Relaxed structures from a DFT study of interstitial Ag at the perfect screw dislocation in ZnS (F-43m)

They can include metastable forms and reference structures, such as a clean host or a free molecule. Learned potentials proposed many of the starting structures, and made any amorphous part.

The defect in the dipole's cell (AgS288Zn288, charge +1), relaxed in r2SCAN:
577
Lattice="20.1315 -18.6379 1.9058 19.5898 18.6379 -1.9058 0 0 15.2456" pbc="T T T"
S 11.769 8.858 -0.848
Zn 27.189 9.753 -0.761
Zn 24.976 6.659 -0.682
S 22.778 5.87 -0.561
S 24.982 8.985 -0.617
Zn 13.966 9.64 -0.639
S 13.972 11.971 -0.562
Zn 18.359 6.586 -0.536
S 18.365 8.918 -0.527
Zn 20.558 9.721 -0.517
S 20.551 12.05 -0.389
Zn 16.159 12.777 -0.403
Zn 22.745 12.847 -0.436
S 22.698 15.174 -0.204
S 16.126 15.103 -0.15
Zn 18.303 15.917 -0.121
S 1.879 -0.375 0.162
Zn 4.061 0.427 0.216
Zn 37.184 0.367 0.242
Zn 25.172 -2.668 0.314
S 34.993 -0.442 0.325
Zn 11.919 -2.745 0.396
S 8.47 -0.352 0.414
S 4.029 2.75 0.447
Zn 32.723 3.449 0.618
Zn 6.222 3.523 0.627
S 27.493 -6.66 0.707
Zn 30.512 0.323 0.698
S 6.226 5.851 0.683
S 30.518 2.659 0.801
S 32.711 5.785 0.769
Zn 8.442 6.562 0.921
Zn 29.73 -6.023 1.005
S 29.842 -3.686 1
Zn 28.297 6.615 0.988
Zn 9.798 -5.759 1.124
S 10.66 2.667 1.079
S 28.293 8.948 1.113
Zn 10.671 9.602 1.052
Zn 10.636 0.341 1.165
Zn 26.095 3.524 1.189
S 12.865 5.757 1.158
S 26.091 5.854 1.191
S 7.595 -6.551 1.302
S 28.341 -0.458 1.34
Zn 12.87 3.423 1.281
Zn 15.063 6.545 1.298
Zn 21.66 6.633 1.343
S 15.069 8.877 1.277
Zn 23.866 9.756 1.302
S 9.81 -3.429 1.361
S 17.282 2.686 1.435
S 23.898 2.749 1.397
S 19.47 5.826 1.373
S 21.669 8.961 1.379
Zn 17.262 9.678 1.383
S 23.862 12.084 1.447
Zn 19.467 3.497 1.462
S 17.256 12.008 1.498
Zn 19.444 12.816 1.533
Zn 5.295 -2.658 1.632
S 15.125 -0.461 1.561
Zn 17.302 0.358 1.636
Zn 23.919 0.427 1.587
Zn 31.944 -2.757 1.653
S 21.74 -0.38 1.691
Zn 21.585 15.949 1.733
S 19.401 15.141 1.766
S 19.664 -3.507 2.05
Zn 15.249 -2.764 2.068
Zn 21.84 -2.696 2.057
S 5.167 -0.354 2.106
S 38.307 -0.404 2.117
Zn 0.771 0.402 2.09
Zn 19.752 -15.149 2.317
S 17.522 -6.634 2.349
Zn 19.707 -5.835 2.294
S 13.083 -3.559 2.306
S 26.299 -3.473 2.281
Zn 33.868 0.329 2.284
Zn 7.339 0.445 2.323
S 17.557 -15.944 2.358
S 19.745 -12.817 2.428
Zn 21.94 -12.027 2.447
S 21.945 -9.692 2.435
Zn 17.525 -8.965 2.448
S 24.145 -6.573 2.381
Zn 15.326 -12.08 2.524
Zn 24.143 -8.913 2.512
Zn 13.107 -5.873 2.55
Zn 26.351 -5.817 2.534
Zn 28.452 -2.644 2.456
S 31.685 -0.518 2.479
S 33.834 2.663 2.493
S 7.338 2.762 2.545
S 15.329 -9.749 2.574
S 28.582 -9.742 2.745
Zn 29.411 3.485 2.738
Zn 31.609 6.588 2.7
Zn 10.906 -8.916 2.853
S 30.834 -6.711 2.928
Zn 9.545 3.456 2.944
S 9.554 5.791 2.855
S 29.404 5.817 2.866
S 10.906 -6.583 2.982
Zn 11.765 6.531 3.048
S 11.773 8.863 2.981
Zn 27.188 9.752 3.043
S 27.204 2.749 3.086
Zn 24.974 6.654 3.099
Zn 6.476 -5.777 3.238
S 11.804 -0.525 3.215
Zn 27.2 0.432 3.212
S 13.974 2.641 3.216
S 16.17 5.779 3.217
S 22.778 5.863 3.234
S 24.981 8.982 3.182
Zn 13.973 9.637 3.181
Zn 33.018 -5.909 3.255
Zn 16.165 3.446 3.323
Zn 22.771 3.537 3.288
Zn 18.361 6.584 3.276
S 18.369 8.915 3.287
Zn 20.56 9.723 3.293
S 13.973 11.966 3.266
Zn 8.592 -2.619 3.419
Zn 13.979 0.302 3.421
S 20.586 2.729 3.372
S 20.554 12.051 3.424
Zn 16.159 12.773 3.416
Zn 22.747 12.85 3.375
S 33.009 -3.589 3.538
S 6.423 -3.442 3.489
S 25.023 -0.356 3.52
S 18.43 -0.414 3.568
Zn 20.604 0.405 3.564
S 22.701 15.177 3.608
Zn 35.17 -2.755 3.69
S 16.118 15.098 3.674
Zn 18.296 15.915 3.697
Zn 18.532 -2.729 3.922
S 16.364 -3.544 3.991
S 22.954 -3.474 4.004
S 1.881 -0.371 3.975
Zn 4.062 0.434 4.028
Zn 25.119 -2.647 4.065
S 35.005 -0.447 4.142
Zn 37.193 0.366 4.055
S 20.865 -15.91 4.21
S 20.824 -6.599 4.215
Zn 16.408 -5.867 4.249
Zn 11.918 -2.747 4.205
S 8.471 -0.351 4.226
Zn 16.444 -15.181 4.285
Zn 23.056 -15.116 4.261
Zn 18.633 -12.059 4.339
Zn 20.83 -8.934 4.331
Zn 23.012 -5.807 4.253
S 4.033 2.758 4.258
S 16.436 -12.849 4.414
S 23.053 -12.784 4.355
S 18.637 -9.725 4.352
S 25.259 -9.67 4.436
S 14.22 -6.65 4.445
Zn 6.225 3.536 4.437
Zn 32.732 3.46 4.427
Zn 25.252 -12.008 4.477
Zn 14.219 -8.976 4.492
S 27.474 -6.575 4.475
S 29.728 -3.479 4.459
Zn 30.517 0.362 4.501
S 6.232 5.867 4.492
Zn 27.469 -8.922 4.604
S 30.52 2.688 4.608
S 32.714 5.793 4.58
S 12.012 -9.718 4.728
Zn 29.682 -5.813 4.719
Zn 8.443 6.596 4.724
Zn 28.298 6.633 4.794
Zn 10.653 9.694 4.833
Zn 9.798 -5.76 4.933
S 10.664 2.667 4.892
S 28.294 8.963 4.922
Zn 10.638 0.341 4.977
Zn 26.07 3.577 4.973
S 12.871 5.758 4.974
S 26.084 5.895 4.99
S 7.595 -6.551 5.11
Zn 12.874 3.424 5.097
Zn 15.069 6.544 5.114
Zn 21.664 6.636 5.141
S 15.076 8.876 5.095
Zn 23.87 9.757 5.105
S 9.809 -3.429 5.17
S 28.317 -0.355 5.155
S 17.284 2.686 5.246
S 23.882 2.783 5.197
S 19.476 5.825 5.183
S 21.674 8.963 5.186
Zn 17.268 9.675 5.198
Zn 19.469 3.496 5.266
S 17.261 12.004 5.313
S 23.866 12.086 5.255
Zn 19.448 12.813 5.347
Zn 31.816 -2.755 5.418
Zn 5.297 -2.655 5.444
S 15.125 -0.461 5.373
Zn 17.301 0.358 5.443
Zn 23.873 0.469 5.369
S 21.715 -0.37 5.495
Zn 21.585 15.947 5.545
S 19.402 15.138 5.578
Zn 21.793 -2.684 5.844
S 19.635 -3.51 5.857
Zn 15.247 -2.764 5.876
S 38.306 -0.405 5.935
S 5.169 -0.35 5.916
Zn 0.771 0.401 5.904
S 26.275 -3.448 6.025
Zn 28.422 -2.586 6.042
Zn 19.755 -15.147 6.128
Zn 19.703 -5.837 6.102
S 13.081 -3.558 6.117
Zn 33.869 0.333 6.089
Zn 7.341 0.451 6.132
S 17.561 -15.944 6.169
S 19.748 -12.815 6.238
S 21.947 -9.688 6.245
S 17.519 -6.634 6.16
S 24.137 -6.564 6.189
Zn 15.33 -12.076 6.335
Zn 21.943 -12.024 6.257
Zn 17.525 -8.965 6.259
Zn 24.144 -8.908 6.321
Zn 26.335 -5.801 6.326
S 31.676 -0.494 6.275
S 33.837 2.669 6.302
S 15.33 -9.746 6.385
Zn 13.108 -5.87 6.361
S 7.34 2.769 6.353
S 28.577 -9.701 6.536
Zn 29.414 3.523 6.546
Zn 31.616 6.603 6.511
Zn 10.908 -8.909 6.663
S 30.78 -6.603 6.665
S 9.553 5.806 6.655
S 29.407 5.849 6.675
S 10.907 -6.577 6.793
Zn 9.546 3.469 6.75
Zn 11.76 6.561 6.844
S 11.761 8.898 6.756
S 27.181 2.857 6.876
Zn 24.974 6.678 6.91
Zn 27.192 9.763 6.856
Zn 6.478 -5.774 7.048
S 11.809 -0.523 7.028
Zn 27.136 0.567 6.958
S 13.981 2.642 7.03
S 16.177 5.778 7.032
S 22.777 5.889 7.044
S 24.983 9.001 6.994
Zn 13.964 9.657 6.983
Zn 32.986 -5.876 7.054
Zn 16.173 3.445 7.138
Zn 22.757 3.571 7.089
Zn 18.37 6.582 7.09
S 18.375 8.912 7.101
Zn 20.567 9.717 7.106
S 13.959 11.987 7.058
Zn 8.595 -2.616 7.23
Zn 13.984 0.303 7.236
S 20.584 2.737 7.183
S 20.558 12.046 7.236
Zn 16.15 12.778 7.219
Zn 22.751 12.845 7.187
S 32.944 -3.555 7.317
S 6.426 -3.439 7.3
S 24.987 -0.288 7.308
S 18.423 -0.411 7.381
Zn 20.589 0.414 7.372
S 22.703 15.173 7.419
Zn 35.125 -2.755 7.492
S 16.105 15.103 7.468
Zn 18.286 15.913 7.502
Zn 18.518 -2.726 7.733
Zn 25.005 -2.573 7.708
S 16.355 -3.544 7.804
S 22.904 -3.472 7.8
S 1.881 -0.373 7.788
Zn 4.062 0.432 7.84
Zn 37.181 0.363 7.869
S 20.865 -15.91 8.022
S 20.823 -6.597 8.027
Zn 11.922 -2.743 8.02
S 34.989 -0.445 7.955
S 8.473 -0.347 8.034
Zn 16.448 -15.178 8.095
Zn 23.056 -15.114 8.073
Zn 20.831 -8.935 8.142
Zn 16.409 -5.865 8.061
Zn 23.01 -5.812 8.063
S 4.033 2.756 8.069
S 16.44 -12.846 8.224
S 23.054 -12.782 8.167
Zn 18.637 -12.057 8.15
S 18.639 -9.724 8.163
S 25.259 -9.666 8.246
S 29.694 -3.439 8.2
Zn 6.225 3.533 8.247
Zn 32.742 3.479 8.236
Zn 25.253 -12.006 8.288
Zn 14.224 -8.97 8.304
S 14.222 -6.645 8.256
S 27.46 -6.562 8.272
Zn 30.56 0.408 8.259
S 6.231 5.864 8.302
Zn 27.469 -8.919 8.41
S 30.527 2.728 8.412
S 32.722 5.809 8.39
S 12.016 -9.705 8.539
Zn 29.656 -5.782 8.516
Zn 8.443 6.592 8.531
Zn 28.305 6.649 8.612
Zn 10.653 9.692 8.627
Zn 9.801 -5.754 8.745
S 10.663 2.674 8.698
S 28.298 8.977 8.736
Zn 10.639 0.347 8.786
Zn 26.062 3.627 8.795
S 12.867 5.77 8.769
S 26.083 5.937 8.807
S 7.598 -6.542 8.922
S 28.279 -0.111 8.873
Zn 12.872 3.434 8.901
Zn 15.066 6.553 8.919
S 15.069 8.886 8.896
Zn 23.875 9.754 8.926
S 9.813 -3.424 8.982
S 23.872 2.841 9.003
S 19.482 5.825 9.001
Zn 21.672 6.633 8.968
S 21.678 8.961 9.004
Zn 17.264 9.678 9.004
S 17.293 2.687 9.063
Zn 19.478 3.497 9.088
S 17.255 12.008 9.117
S 23.868 12.084 9.071
Zn 31.78 -2.72 9.225
Zn 28.102 -2.319 9.234
S 15.131 -0.458 9.189
Zn 23.832 0.547 9.155
Zn 19.445 12.811 9.154
Zn 5.298 -2.657 9.255
S 21.706 -0.36 9.305
Zn 17.308 0.36 9.266
S 19.399 15.137 9.381
Zn 21.583 15.944 9.353
S 19.619 -3.511 9.669
Zn 15.254 -2.76 9.697
Zn 21.758 -2.675 9.654
S 5.169 -0.353 9.727
S 38.299 -0.407 9.746
Zn 0.765 0.397 9.716
S 26.19 -3.47 9.752
Zn 19.752 -15.149 9.94
Zn 19.706 -5.839 9.919
S 13.087 -3.553 9.932
Zn 33.843 0.33 9.902
Zn 7.341 0.447 9.943
S 17.558 -15.946 9.981
S 17.522 -6.632 9.973
S 24.139 -6.568 10.002
S 19.747 -12.817 10.05
Zn 15.337 -12.069 10.146
Zn 21.942 -12.027 10.07
S 21.945 -9.689 10.058
Zn 17.529 -8.962 10.071
Zn 24.142 -8.92 10.137
S 31.637 -0.485 10.069
S 33.83 2.668 10.112
S 15.334 -9.74 10.196
Zn 13.112 -5.865 10.174
Zn 26.352 -5.885 10.167
S 7.339 2.765 10.164
S 28.577 -9.705 10.339
Zn 31.624 6.61 10.325
S 30.781 -6.604 10.446
Zn 29.431 3.535 10.372
Zn 10.913 -8.9 10.476
S 9.551 5.8 10.463
S 29.416 5.86 10.489
S 10.91 -6.569 10.605
Zn 9.544 3.465 10.559
Zn 11.759 6.554 10.647
S 11.757 8.891 10.557
S 27.182 2.927 10.696
Zn 27.193 9.76 10.674
S 11.808 -0.52 10.838
Zn 27.179 0.658 10.844
S 13.978 2.647 10.835
S 16.173 5.783 10.838
Zn 24.981 6.667 10.751
S 24.986 8.993 10.817
Zn 13.958 9.661 10.786
Zn 32.982 -5.853 10.853
Zn 6.48 -5.775 10.862
Zn 16.17 3.45 10.947
Zn 22.776 3.558 10.945
S 22.783 5.879 10.874
Zn 18.366 6.585 10.9
S 18.37 8.916 10.91
Zn 20.563 9.719 10.919
S 13.952 11.993 10.858
Zn 8.596 -2.617 11.042
Zn 13.982 0.307 11.046
S 20.596 2.736 11.007
S 20.555 12.047 11.046
Zn 16.147 12.782 11.025
Zn 22.748 12.845 10.999
S 32.941 -3.534 11.108
S 6.426 -3.44 11.112
S 24.97 -0.156 11.084
Zn 24.806 -2.396 11.231
S 18.438 -0.41 11.202
Zn 20.608 0.415 11.208
S 22.701 15.172 11.229
Zn 35.123 -2.746 11.289
S 16.11 15.107 11.265
Zn 18.291 15.914 11.306
S 16.37 -3.539 11.622
S 22.889 -3.477 11.615
Zn 18.538 -2.723 11.571
S 1.879 -0.377 11.598
Zn 4.06 0.426 11.65
Zn 37.171 0.363 11.678
S 20.861 -15.914 11.834
S 20.833 -6.592 11.841
Zn 11.922 -2.742 11.832
Ag 27.503 -2.526 11.816
S 34.976 -0.44 11.764
S 8.472 -0.349 11.846
Zn 16.442 -15.181 11.907
Zn 23.053 -15.121 11.884
Zn 16.413 -5.861 11.875
Zn 23.033 -5.836 11.894
S 4.029 2.75 11.88
S 16.439 -12.848 12.036
S 23.05 -12.789 11.978
Zn 18.635 -12.058 11.962
S 18.64 -9.723 11.975
Zn 20.832 -8.933 11.957
Zn 32.728 3.464 12.05
Zn 25.25 -12.019 12.101
S 25.256 -9.681 12.059
Zn 14.229 -8.966 12.116
S 14.226 -6.641 12.069
S 27.485 -6.6 12.1
Zn 30.501 0.346 12.091
Zn 6.222 3.523 12.059
S 6.226 5.851 12.115
Zn 27.47 -8.949 12.225
S 30.523 2.688 12.225
S 32.718 5.798 12.202
Zn 8.44 6.569 12.345
S 12.021 -9.699 12.352
Zn 29.734 -5.909 12.377
S 29.809 -3.601 12.406
Zn 28.305 6.632 12.433
S 10.661 2.671 12.509
Zn 10.666 9.616 12.465
Zn 9.801 -5.755 12.558
S 28.282 -0.264 12.62
Zn 10.637 0.345 12.597
S 12.863 5.767 12.578
S 26.09 5.896 12.644
S 28.297 8.963 12.552
S 7.598 -6.545 12.737
Zn 12.87 3.431 12.71
Zn 26.089 3.577 12.678
Zn 15.061 6.553 12.727
S 15.063 8.886 12.701
Zn 23.871 9.753 12.741
S 9.812 -3.425 12.795
S 19.476 5.826 12.811
Zn 21.667 6.634 12.785
S 21.673 8.961 12.817
Zn 17.259 9.681 12.813
S 17.288 2.688 12.872
S 23.894 2.789 12.852
Zn 19.474 3.498 12.902
S 17.252 12.011 12.924
S 23.864 12.083 12.883
S 15.13 -0.458 12.999
Zn 19.443 12.814 12.964
Zn 31.869 -2.754 13.098
Zn 5.296 -2.66 13.066
S 21.733 -0.366 13.135
Zn 17.307 0.361 13.078
Zn 23.888 0.477 13.082
S 19.398 15.14 13.191
Zn 21.583 15.945 13.164
S 19.668 -3.502 13.492
Zn 15.253 -2.76 13.508
Zn 21.833 -2.668 13.54
S 5.168 -0.356 13.539
Zn 0.765 0.396 13.524
S 38.299 -0.407 13.551
Zn 19.712 -5.832 13.735
S 13.086 -3.555 13.743
Zn 33.835 0.33 13.72
S 17.553 -15.947 13.793
Zn 19.748 -15.153 13.751
S 17.527 -6.63 13.784
S 24.144 -6.594 13.824
Zn 7.34 0.442 13.755
S 19.742 -12.821 13.862
Zn 21.937 -12.034 13.881
S 21.94 -9.699 13.87
Zn 17.529 -8.961 13.883
S 26.459 -3.603 13.909
S 31.644 -0.497 13.899
S 33.829 2.667 13.926
Zn 15.333 -12.074 13.958
S 15.334 -9.743 14.008
Zn 24.138 -8.934 13.95
Zn 13.111 -5.868 13.986
Zn 26.365 -5.922 14.012
S 7.336 2.759 13.977
Zn 31.609 6.585 14.136
S 28.575 -9.733 14.159
Zn 29.412 3.474 14.179
Zn 10.911 -8.907 14.29
S 30.815 -6.696 14.328
Zn 28.687 -3.41 14.347
S 9.55 5.79 14.282
S 29.405 5.809 14.302
S 10.909 -6.575 14.418
Zn 9.543 3.456 14.374
S 27.211 2.718 14.528
Zn 11.762 6.527 14.472
S 11.805 -0.523 14.648
Zn 27.229 0.371 14.645
S 13.973 2.645 14.646
S 16.167 5.783 14.647
Zn 32.998 -5.892 14.682
Zn 6.477 -5.777 14.675
S 20.59 2.732 14.817
Zn 16.164 3.45 14.756
Zn 22.773 3.547 14.757
S 6.424 -3.442 14.925
Zn 8.593 -2.62 14.854
S 25.042 -0.389 14.944
Zn 13.979 0.306 14.855
S 33.01 -3.567 14.956
S 18.437 -0.413 15.01
Zn 20.609 0.409 15.025
Zn 35.175 -2.746 15.11
S 16.371 -3.542 15.43
S 22.99 -3.475 15.44
Zn 18.542 -2.728 15.373
S 20.859 -15.915 15.644
Zn 16.44 -15.181 15.719
Zn 23.051 -15.125 15.695
S 20.83 -6.599 15.651
Zn 16.411 -5.865 15.685
Zn 23.02 -5.81 15.699
S 16.436 -12.849 15.848
S 23.046 -12.794 15.79
Zn 18.633 -12.059 15.774
S 18.638 -9.725 15.787
Zn 20.831 -8.934 15.768
Zn 25.245 -12.029 15.914
S 25.251 -9.695 15.874
Zn 14.221 -8.976 15.927
S 14.223 -6.649 15.879
Zn 27.471 -8.993 16.057
S 12.014 -9.719 16.163
